formula	case	theory	remark	¹⁷O quadrupolar coupling constant C_Q [MHz]
amorphous InGaZnO4 with a low mass density of 5.24 g cm⁻³	O atom (bonded to 2 In and 1 Ga; 2.93 Å from the defect) at an O vacancy holding one H (charge -1; as H on metal; the missing O was bonded to 2 Ga and 1 Zn; nearest metals Ga at 1.4 Å, Ga at 1.4 Å, Zn at 1.9 Å, Ga at 3.8 Å and In at 3.8 Å)	HSE06 on r2SCAN geometries	such values missed their lab check; a learned potential made the glass; metals trap two of the electrons, and in HSE06 such forms are almost never as stable as charge +1	5.18